Crystal, Case, Method, Remark, Result
bare a-Al2O3, "N atom (bonded to 2 H and C, and to Al of the surface) of intact adsorbed aniline, coverage 0.90 × 10¹⁴ cm⁻²", PBEsol ΔSCF on r2SCAN+rVV10 geometries, "one small patch, and a learned potential made the glass", "N 1s core ionization energy (relative to the vacuum level of the surface with no adsorbate, calibrated using one experimental peak) 407.18 eV"
clean β-Si3N4(0001) surface, "N atom (bonded to 2 C and Si) of intact adsorbed SiH3(NiPr2), coverage 0.67 × 10¹⁴ cm⁻²", r2SCAN ΔSCF on r2SCAN+rVV10 geometries, "its lab check passed, but had no case like this; the surface is metastable, as it has a lower form; at best metastable, as a reacted form is lower", "N 1s core ionization energy (relative to the vacuum level of the surface with no adsorbate, calibrated using one experimental peak) 404.84 eV; N 1s BE shift from the substrate signal 2.21 eV; initial-state part of BE(N 1s) − BE(substrate N 1s) 1.85 eV; final-state (screening) contribution to the N 1s binding energy shift from the substrate line 0.36 eV"
"hydroxylated monoclinic HfO2(-111), with 2.3 terminal OH and 2.3 bridging OH per nm²", "N atom (in C8H20N2OTa; bonded to C and Ta, and to Hf of the surface) of the adsorbed product of the step O-Ta(NtBu)(NEt2)2* + H2O → O-Ta(NtBu)(NEt2)(OH)* + HNEt2 (earlier: Ta(NtBu)(NEt2)3 binds at O-H and loses NEt2 as HNEt2), coverage 0.76 per nm²", r2SCAN ΔSCF on r2SCAN+rVV10 geometries, "its lab check passed, but had no case like this; the product may have lower forms", "N 1s core ionization energy (relative to the vacuum level of the surface with no adsorbate, calibrated using one experimental peak) 401.49 eV"
pristine iridium (111) substrate, "N atom (bonded to 2 C and Hf) of intact adsorbed HfCp(NMe2)3, coverage 0.98 × 10¹⁴ cm⁻²", RPBE ΔSCF on r2SCAN+rVV10 geometries, "its lab check passed, but had no case like this; partly dissociated, with a bond stretched by over 18%; the hole is probably overscreened in this small cell; a charge-transfer final state, so the main line may lie higher", N 1s core-level binding energy relative to E_F (calibrated against one experimental peak) 397.65 eV
hydroxylated m-ZrO2(-111) at a bridging OH coverage of 4.5 nm⁻², "N atom (in C10H31N5Ta; bonded to 2 C and Ta; one of 4 alike) of reacted Ta(NMe2)5 (turned into C10H31N5Ta (with H from the slab, on O)), coverage 0.75 × 10¹⁴ cm⁻²", PBEsol ΔSCF on r2SCAN+rVV10 geometries, "its lab check passed, but had no case like this; other products may be lower", "N 1s core ionization energy (relative to the vacuum level of the surface with no adsorbate, calibrated using one experimental peak) 402.65 eV"
clean β-Ga2O3(010) surface, "N atom (bonded to 2 C and Hf, and to Ga of the surface; N-C 1.47 to 1.48 Å, N-Hf 2.52 Å, N-surface Ga 1.94 Å; one of 2 alike) of intact adsorbed Hf(NMe2)4, coverage 0.73 × 10¹⁴ cm⁻²", PBEsol ΔSCF on r2SCAN+rVV10 geometries, "its lab check passed, but had no case like this; the surface is metastable, as it has a lower form; partly dissociated, with a bond stretched by over 18%; a bond of the surface opens", "N 1s core ionization energy (relative to the vacuum level of the surface with no adsorbate, calibrated using one experimental peak) 404.58 eV"
α-cristobalite SiO2 (101) with a trimethylsiloxy grafting density of 2.4 nm⁻² and a surface OH density of 2.4 nm⁻², "N atom (in a molecule with no bond to the surface; bonded to 2 C and Sn; accepting an H bond from O) of intact adsorbed Sn(NMe2)4, coverage 0.61 × 10¹⁴ cm⁻²", HSE06 ΔSCF on r2SCAN+rVV10 geometries, "its lab check passed, but had no case like this; one of several forms of this termination; at best metastable, as a reacted form is lower", "N 1s core ionization energy (relative to the vacuum level of the surface with no adsorbate, calibrated using one experimental peak) 403.38 eV"
amorphous Al2O3 on amorphous InGaZn4O7, added N atom (bonded to 2 Al at 1.84 to 2.32 Å and 3 Zn at 1.90 to 2.15 Å; 0.1 Å into the amorphous InGaZn4O7 from the interface) at an O vacancy with 2 N in place of 2 O beside it (charge 0; 0.7 Å into the amorphous Al2O3 from the interface) in a stack, PBEsol ΔSCF on HSE06 geometries, atoms' shifts narrowly missed their lab check; one small model of the interface; includes a wider rearrangement of the stack; atoms move off their sites, "XPS binding energy of N 1s from the valence-band edge of amorphous InGaZn4O7, with single-line calibration to experiment 395.49 eV"
TaN(001)/a-HfO2/TaN(001) MIM structure with 4.8 added oxygen atoms per nm², N atom (bonded to 5 Ta at 2.11 to 2.34 Å and 1 Hf at 2.51 Å; 3.0 Å from the defect's centre; 0.4 Å outside the electrode's outer plane) at H on O's site (1.9 Å into the amorphous HfO2 from the electrode's outer plane) in a stack, LAK ΔSCF on r2SCAN geometries, "atoms' shifts narrowly missed their lab check; one small model of the interface; the stack has a lower, rebuilt form; includes a wider rearrangement of the stack; atoms move off their sites", Fermi-level-referenced N 1s binding energy (calibrated with one measured line) 397.71 eV; N 1s XPS chemical shift from the mean line of the electrode interior in the defect-free stack -0.26 eV
Cu2O(111) (clean surface), "N atom (bonded to 2 C and Hf, and to Cu of the surface; one of 2 alike) of intact adsorbed HfCp(NMe2)3, coverage 0.81 × 10¹⁴ cm⁻²", HSE06 ΔSCF on r2SCAN+rVV10 geometries, "its lab check passed, but had no case like this; another termination may be more stable; the surface is metastable, as it has a lower form; partly dissociated, with a bond stretched by over 18%", "N 1s core ionization energy (relative to the vacuum level of the surface with no adsorbate, calibrated using one experimental peak) 403.26 eV"
clean (001) face of TiSi2 in the C54 structure, "N atom (bonded to 2 C and Si) of intact adsorbed SiH3(NiPr2), coverage 0.64 × 10¹⁴ cm⁻²", RPBE ΔSCF on r2SCAN+rVV10 geometries, "its lab check passed, but had no case like this; the thin slab distorts; the surface is metastable, as it has a lower form; a bond of the surface opens", N 1s core-level binding energy relative to E_F (calibrated against one experimental peak) 398.01 eV
"dimerized Si(100) (2×1) with a monolayer of H, one on each dimer atom", "N atom (in C8H18N2Ni; bonded to 2 C and Ni; one of 2 alike) of the adsorbed product of the step Si-H* + Ni(iPr-amd)2 → Si-Ni(iPr-amd)* + HiPr-amd (iPr-amd = N,N'-diisopropylacetamidinato), coverage 0.85 × 10¹⁴ cm⁻²", HSE06 ΔSCF on r2SCAN+rVV10 geometries, "its lab check passed, but had no case like this; the product may have lower forms", "N 1s core ionization energy (relative to the vacuum level of the surface with no adsorbate, calibrated using one experimental peak) 402.47 eV"
adsorbate-free cubic-phase TaN(100) with structural distortion, "surface N atom (bonded to 4 Ta, and to C of the adsorbate; 0.3 Å above the adsorbate-free surface's top heavy atom) beside intact adsorbed EtCOOH, coverage 0.65 × 10¹⁴ cm⁻²", r2SCAN ΔSCF on r2SCAN+rVV10 geometries, "its lab check passed, but had no case like this; the thin slab distorts; the surface is metastable, as it has a lower form; the slab is probably too thin, so it may be 0.4 eV off; at best metastable, as a reacted form is lower", N 1s core-level binding energy relative to E_F (calibrated against one experimental peak) 398.52 eV; N 1s BE shift from the substrate signal 0.09 eV; initial-state part of BE(N 1s) − BE(substrate N 1s) -0.31 eV; final-state (screening) contribution to the N 1s binding energy shift from the substrate line 0.40 eV
clean Si0.5Ge0.5(100)-p(2×2) with buckled dimers, "N atom (bonded to 2 C and Hf, and to Si of the surface; one of 2 alike) of intact adsorbed Hf(NMe2)4, coverage 0.82 × 10¹⁴ cm⁻²", r2SCAN ΔSCF on r2SCAN+rVV10 geometries, "its lab check passed, but had no case like this; one random arrangement of the alloy; a bond of the surface opens", "N 1s core ionization energy (relative to the vacuum level of the surface with no adsorbate, calibrated using one experimental peak) 404.26 eV"
TiN(001)/a-Al2O3/TiN(001) MIM structure, added N atom (bonded to 3 Al at 1.81 to 1.90 Å and 1 Ti at 2.06 Å; 2.1 Å into the amorphous Al2O3 from the electrode's outer plane) at N on O's site (2.1 Å into the amorphous Al2O3 from the electrode's outer plane) in a stack, PBEsol ΔSCF on r2SCAN geometries, "atoms' shifts narrowly missed their lab check; one small model of the interface; the stack has a lower, rebuilt form", "Fermi-level-referenced N 1s binding energy (calibrated with one measured line) 396.53 eV; N 1s XPS chemical shift from the mean line of the electrode interior in the defect-free stack -0.83 eV; initial-state component of the N 1s binding-energy shift, referenced to the average peak position inside the electrode in the defect-free structure -1.80 eV; screening term of ΔBE(N 1s) vs. avg. BE inside the electrode without the defect 0.97 eV"
pristine copper (100) substrate, "N atom (in FN; bonded to F, and to 4 Cu of the surface) of reacted NF3 (split into FN (on Cu) and 2 × F (on Cu)), coverage 0.99 × 10¹⁴ cm⁻²", RPBE ΔSCF on r2SCAN+rVV10 geometries, "its lab check passed, but had no case like this; other products may be lower", N 1s core-level binding energy relative to E_F (calibrated against one experimental peak) 398.35 eV
a-InGaZnO4 (6.9 OH/nm²), "N atom (bonded to 2 C and Ga; accepting an H bond from O) of intact adsorbed Ga(NMe2)3, coverage 0.86 × 10¹⁴ cm⁻²", r2SCAN ΔSCF on r2SCAN+rVV10 geometries, "its lab check passed, but had no case like this; one small patch, and a learned potential made the glass; the surface is metastable, as it has a lower form; a bond of the surface opens", "N 1s core ionization energy (relative to the vacuum level of the surface with no adsorbate, calibrated using one experimental peak) 403.33 eV"
clean NiSi(010) surface (indexed in Pnma with b as the shortest axis), "N atom (bonded to 2 C and Hf, and to Si of the surface) of intact adsorbed HfCp(NMe2)3, coverage 0.44 × 10¹⁴ cm⁻²", PBEsol ΔSCF on r2SCAN+rVV10 geometries, "its lab check passed, but had no case like this; the thin slab distorts; the surface is metastable, as it has a lower form", N 1s core-level binding energy relative to E_F (calibrated against one experimental peak) 399.70 eV
bare NiAl(110), "N atom (in a molecule with no bond to the surface; bonded to 2 C and Ta; N-C 1.45 Å, N-Ta 1.97 Å) of intact adsorbed Ta(NMe2)5, coverage 1.08 per nm²", r2SCAN ΔSCF on r2SCAN+rVV10 geometries, "its lab check passed, but had no case like this; the hole is probably overscreened in this small cell; a charge-transfer final state, so the main line may lie higher", N 1s core-level binding energy relative to E_F (calibrated against one experimental peak) 398.77 eV
"dimerized Ge(100) (2×1) with a monolayer of Cl, one on each dimer atom", "N atom (in C8H24HfN4; bonded to 2 C and Hf; one of 3 alike) of reacted Hf(NMe2)4 (turned into C8H24ClHfN4 (with Cl from the slab, on Ge)), coverage 0.78 × 10¹⁴ cm⁻²", PBEsol ΔSCF on r2SCAN+rVV10 geometries, "its lab check passed, but had no case like this; other products may be lower", "N 1s core ionization energy (relative to the vacuum level of the surface with no adsorbate, calibrated using one experimental peak) 402.93 eV"
"amorphous Si2N2O with 1.7 NH2, 3.4 OH and 3.4 NH per nm²", "surface N atom (bonded to 2 Si, and to O of the adsorbate; 2.8 Å below the adsorbate-free surface's top heavy atom) beside adsorbed atomic O, coverage 0.85 per nm²", PBEsol ΔSCF on r2SCAN+rVV10 geometries, "its lab check passed, but had no case like this; one small patch, and a learned potential made the glass; the surface is metastable, as it has a lower form; a bond of the surface opens", "N 1s core ionization energy (relative to the vacuum level of the surface with no adsorbate, calibrated using one experimental peak) 403.68 eV; N 1s BE shift from the substrate signal 1.39 eV"
bare AlN(10-10), "surface N atom (bonded to 3 Al, and to Si of the adsorbate; 0.2 Å above the adsorbate-free surface's top heavy atom) beside reacted SiH2I2 (split into H2ISi (on Al and N) and I (on Al)), coverage 1.08 per nm²", HSE06 ΔSCF on r2SCAN+rVV10 geometries, "its lab check passed, but had no case like this; other products may be lower", "N 1s core ionization energy (relative to the vacuum level of the surface with no adsorbate, calibrated using one experimental peak) 402.37 eV; N 1s BE shift from the substrate signal 1.25 eV"
bare Ta(110), "N atom (bonded to 2 H and C, and to Ta of the surface) of intact adsorbed aniline, coverage 0.81 per nm²", RPBE ΔSCF on r2SCAN+rVV10 geometries, "its lab check passed, but had no case like this", N 1s core-level binding energy relative to E_F (calibrated against one experimental peak) 400.74 eV
TiN(111) with a complete NH monolayer at the would-be N positions, "surface N atom (bonded to 2 H and 3 Ti; donating 2 H bonds to O; 0.1 Å above the adsorbate-free surface's top heavy atom) beside reacted MeSO3H (split into CH3O3S (with no bond to the surface) and H (on N)), coverage 1.08 × 10¹⁴ cm⁻²", PBEsol ΔSCF on r2SCAN+rVV10 geometries, "its lab check passed, but had no case like this; an idealized termination; other products may be lower", N 1s core-level binding energy relative to E_F (calibrated against one experimental peak) 397.69 eV; N 1s BE shift from the substrate signal 0.26 eV